First-principles data

| Formula | Space group | Case | Functional | Remark | Ionization potential [eV] |
|---|---|---|---|---|---|
| alpha-PbO2 | Pbcn | (010) surface | r2SCAN+rVV10 | - | 7.65 |
| PdAs2O6(0001) surface | P-31m | - | r2SCAN meta-GGA | - | 5.94 |
| Zn2GeTe4 | I-42m | (101) surface | r2SCAN+rVV10 | - | 5.39 |
| RhSc7La8O24(021) surface | P-1 | - | r2SCAN meta-GGA | - | 4.85 |
| Cs2GeTe4 | Pnma | (101) surface | r2SCAN+rVV10 | - | 4.04 |
| pyrochlore Y2Ge2O7 | Fd-3m | (211) surface | r2SCAN meta-GGA | - | 6.04 |
| LaAlTeO6 | P312 | (11-22) surface | r2SCAN meta-GGA | - | 6.80 |
| Tl2Cu2SnS4 | Ibam | (001) surface | r2SCAN meta-GGA | - | 3.84 |
| PtGeS(010) surface | Pca21 | - | r2SCAN meta-GGA | - | 5.85 |
| AlLa3Te6(110) surface | Cmc21 | - | r2SCAN meta-GGA | - | 4.60 |
| GaZnSbTe(11-20) surface | R3m | - | r2SCAN+rVV10 | - | 5.02 |
| GePN3(100) surface | P21 | - | r2SCAN meta-GGA | - | 7.59 |
| SmCsSiS4(001) surface | P212121 | - | r2SCAN+rVV10 | 4f levels left out | 4.07 |
| BTe(0001) surface | R-3m | - | r2SCAN+rVV10 | - | 5.11 |
| InLaSrO4(100) surface | Pca21 | - | r2SCAN meta-GGA | - | 4.38 |
| NiMgO2(001) surface | I41/amd | - | r2SCAN+U | - | 5.08 |